First-principles data

amorphous In-Ga-Zn-O (In:Ga:Zn = 3:1:2), Zn atom (bonded to 4 O; 3.80 Å from the defect) at interstitial H (charge -1; as a hydroxyl; nearest metals Zn at 2.3 Å, In at 2.4 Å, In at 2.7 Å, In at 2.8 Å and In at 3.0 Å)
functional: HSE06 on r2SCAN geometries
remark: such values missed their lab check; a learned potential made the glass; metals trap two of the electrons, and in HSE06 such forms are almost never as stable as charge +1; includes a lasting rearrangement of the glass
⁶⁷Zn quadrupole coupling constant (C_Q): 23.4 MHz

low-density a-InGaZnO4 model with ρ = 5.53 g·cm⁻³, Zn atom (bonded to 4 O; to 5 O without the defect; 3.96 Å from the defect) at an O vacancy (charge 0; the missing O was bonded to 2 In and 2 Ga; nearest metals Ga at 1.7 Å, In at 1.8 Å, In at 2.4 Å, Ga at 2.5 Å and In at 3.3 Å)
functional: HSE06 on r2SCAN geometries
remark: such values missed their lab check; a learned potential made the glass
⁶⁷Zn quadrupole coupling constant (C_Q): 29.9 MHz

a-InZnO (In:Zn = 1:1), Zn atom (neighbours O at 1.94, 1.94, 2.03, 2.25 and 2.27 Å; nearest metal Zn at 2.94 Å; 2.42 Å from the defect) at interstitial H (charge +1; as a hydroxyl; nearest metals Zn at 2.4 Å, In at 2.5 Å, Zn at 2.6 Å, In at 2.6 Å and In at 2.7 Å)
functional: HSE06 on r2SCAN geometries
remark: such values missed their lab check; a learned potential made the glass
⁶⁷Zn quadrupole coupling constant (C_Q): -23.5 MHz
quadrupolar asymmetry: 0.77

a-GaZnO (Ga:Zn = 2:1), Zn atom (bonded to 5 O at 1.91 to 2.49 Å), pristine structure from quench run 2
functional: r2SCAN meta-GGA
remark: such values missed their lab check; a learned potential made the glass
⁶⁷Zn quadrupole coupling constant (C_Q): -28.1 MHz
quadrupolar asymmetry: 0.52

amorphous In-Ga-Zn-O (In:Ga:Zn = 3:1:1), Zn atom (bonded to 4 O; 3.79 Å from the defect) at an O vacancy (charge 0; the missing O was bonded to 3 In and 1 Ga; nearest metals Ga at 1.6 Å, In at 1.8 Å, In at 2.4 Å, In at 2.7 Å and In at 3.4 Å)
functional: HSE06 on r2SCAN geometries
remark: such values missed their lab check; a learned potential made the glass
⁶⁷Zn quadrupole coupling constant (C_Q): -32.3 MHz

amorphous In-Ga-Zn oxide (In:Ga:Zn = 2:3:1), Zn atom (bonded to 4 O; 2.12 Å from the defect) at an O vacancy (charge +2; the missing O was bonded to 2 In, 1 Ga and 1 Zn; nearest metals Ga at 1.7 Å, Zn at 2.1 Å, In at 2.4 Å, In at 2.5 Å and In at 3.5 Å)
functional: LAK on r2SCAN geometries
remark: such values missed their lab check; a learned potential made the glass; includes a lasting rearrangement of the glass
⁶⁷Zn quadrupole coupling constant (C_Q): 22.6 MHz

amorphous In-Ga-Zn-O (In:Ga:Zn = 3:2:1), Zn atom (bonded to 5 O; 3.61 Å from the defect) at an O vacancy holding one H (charge -1; as H on metal; the missing O was bonded to 3 In and 1 Ga; nearest metals Ga at 2.0 Å, In at 2.3 Å, In at 2.3 Å, In at 2.8 Å and Zn at 3.5 Å)
functional: LAK on r2SCAN geometries
remark: such values missed their lab check; a learned potential made the glass; it may ionize in a larger cell; metals trap two of the electrons, and in HSE06 such forms are almost never as stable as charge +1; includes a lasting rearrangement of the glass
⁶⁷Zn quadrupole coupling constant (C_Q): 29.7 MHz

amorphous In-Ga-Zn oxide (In:Ga:Zn = 1:1:4), Zn atom (bonded to 4 O; 3.36 Å from the defect) at an O vacancy (charge +2; the missing O was bonded to 4 Zn; nearest metals Zn at 2.0 Å, Zn at 2.1 Å, Zn at 2.2 Å, Zn at 2.8 Å and Zn at 3.3 Å)
functional: r2SCAN meta-GGA
remark: such values missed their lab check; a learned potential made the glass
⁶⁷Zn quadrupole coupling constant (C_Q): 16.2 MHz
quadrupolar asymmetry: 0.08